We ran PBEsol on ordered Ta0.25Nb0.75Ni in I4mm and found that its volume is 14.1 Å³/atom.

When the (11-20) surface of Ru5Ni2 in R-3m (6.6 Å film) is calculated with HSE06 (remark: doubtful: it includes the strain energy of another functional's geometry), the surface energy is 2.74 J/m2.

We ran PET-MAD-S 1.6 (machine-learned potential) on Be substituting for Mg in MgHg2Zn2Se5 in I-4m2 (1 in 5) and found that its substitution energy is 1.10 eV.

We ran SG4 on Si at the C position in HfNb3CN2 in C2 (substitution level 1/5) and found that its density of states within about 0.4 eV of the Fermi level is 0.425 states/eV per atom.

When the (001) W4AlSe8 surface in F-43m (thickness t = 15.2 Å) is calculated with PBEsol, the density of states within about 0.2 eV of the Fermi level is 0.536 states/eV per atom.

When SrLaNiO4 in I4mm is calculated with r²SCAN, the lattice constant a is 3.820 Å, the lattice constant c is 12.39 Å, the density is 6.418 g/cm³, the mean distance to the nearest neighbour is 2.095 Å and the shortest distance between two atoms is 1.913 Å.

We ran r2SCAN+SOC on Mo at the vanadium position in Ca2VIr3 in P63/mmc (substitution level 1/6) and found that its density of states within about 0.4 eV of the Fermi level is 0.711 states/eV per atom.

When a (100) film of Sc4GeS3 (about 8 Å thick, with Y for the outermost Sc) is calculated with PBEsol, the work function is 3.06 eV.

We ran r²SCAN on Rh3BSn in P4/mbm and found that its volume is 13.9 Å³/atom.

We ran optB88-vdW on the (100) LaTiIr2Ga surface in I-4m2 (thickness t = 8.1 Å) and found that its density of states within about 0.2 eV of the Fermi level is 0.957 states/eV per atom.

When the (110) Hf2CrRh surface in P4/mmm (thickness t = 6.8 Å) is calculated with r²SCAN, the work function is 4.12 eV.

We ran vdW-DF3-opt1 on the (101) Ni2AuSn surface in I4/mmm (thickness t = 13.2 Å) and found that its density of states within about 0.2 eV of the Fermi level is 0.596 states/eV per atom.

When the (001) surface of RuPt2 in I4/mmm (5.8 Å film) is calculated with r2SCAN+SOC (remark: doubtful), the density of states within about 0.2 eV of the Fermi level is 1.317 states/eV per atom.

We ran HSE06 on the (110) surface of V8Au in I4/mmm (12.5 Å film) and found that its calculated band gap is 0.00 eV.

When the (010) YHOS surface in P21/m (thickness t = 5.8 Å) is calculated with r2SCAN+D3(BJ)-ATM, the calculated band gap is 3.01 eV.

We ran Stillinger-Weber (force field) on Zn3S2Se in P31m and found that its volume is 21.0 Å³/atom.

When Zn substituting for Al (5-fold site) in LaCoAl6 in P4/mmm (1 in 24) is calculated with PBEsol, the substitution energy is -0.23 eV.

When a neutral Si monovacancy (site 5 of 5) in ordered Sn0.25Si1.25Ge0.5C in Pmm2 (pure-element reservoirs, 48-atom supercell) is calculated with SevenNet-0 (machine-learned potential) (remark: doubtful: it relaxed to a cell whose proportions differ from the given one's by over 8%), the formation energy is -0.11 eV.

We ran LDA on the (100) surface of BaMg2As2 in I4/mmm (8.6 Å film) and found that its electron affinity is 3.75 eV.

We ran OFR2 on Zn at the Ga position (site 1 of 2) in ordered In0.375Ga0.25Al0.375As in Cm (substitution level 1/6) (remark: doubtful: it includes the strain energy of another functional's geometry) and found that its substitution energy is 0.72 eV.

We ran PBEsol on Sc6Bi2SbSe3 in C2/m and found that its density of states within about 0.4 eV of the Fermi level is 0.493 states/eV per atom, its shear modulus (Hill average) is 44.36 GPa, its Young's modulus (Hill average) is 111.7 GPa, its highest zone-centre vibration of the computed cell is 241.1 cm⁻¹, its energy of mixing from Sc2BiSe and Sc2SbSe in the R-3m structure is 1.456 meV/atom and its Poisson's ratio (Hill average) is 0.259.

We ran PBEsol on Au3AgIn5 in I-4m2 and found that its bulk modulus is 78 GPa.

We ran r²SCAN on Zr at the Ti position (site 1 of 2) in HfTi2VN4 in P4mm (substitution level 1/8) and found that its density of states within about 0.4 eV of the Fermi level is 0.537 states/eV per atom.

We ran PBEsol on S substituting for C (site 2 of 2) in TiMoC in R3m (1 in 8) and found that its density of states within about 0.4 eV of the Fermi level is 0.734 states/eV per atom.